DFT results

Compound & Space group & measured & Theory & Result \\
\hline
tetragonal K₃SrCo₄O₈ & P-4 & - & r2SCAN+U & mean atomic volume 15 Å3/atom \\
defect chalcopyrite CdIn₂Te₄ & - & - & a learned potential, quasi-harmonic to first order, on a structure that the potential relaxed and DFT didn't & αc (300 K, MLIP) 7.1 ppm/K \\
hexagonal Ca₃TaSb₅ & P6₃/mcm & - & r2SCAN meta-GGA & ρ 6.29 g/cc; formation energy ΔEcp relative to the most competing phases 112 meV atom⁻¹; cohesive energy per atom 3.67 eV atom⁻¹; electronic density of states at the Fermi level N(EF) 0.56 per eV per atom \\
cubic CeRhAs & F-43m & - & r2SCAN meta-GGA & formation energy from the elements -1.1 eV atom⁻¹ \\
cubic LaCuO₃ & Pm-3m & - & r2SCAN meta-GGA & net magnetic moment μ 0.0 μ_B/atom \\
Li2Ni3RuO8 & R-3 & - & r2SCAN meta-GGA & ρ 5.04 g/cc; formation energy ΔEcp relative to the most competing phases 9 meV atom⁻¹; cohesive energy per atom 4.66 eV atom⁻¹ \\
Zr5Ta3N4 & P4/mmm & - & r2SCAN meta-GGA & ρ 9.88 g/cc; formation energy ΔEcp relative to the most competing phases 27 meV atom⁻¹; cohesive energy per atom 7.25 eV atom⁻¹; electronic density of states at the Fermi level N(EF) 0.43 per eV per atom \\
zinc blende MgSe & - & band gap = 4.0 eV (zincblende); MgSe (phase not stated): density = 4.21 g/cm³ & HSE06+D3 & calculated lowest direct bandgap 3.81 eV; ρ 3.39 g/cc \\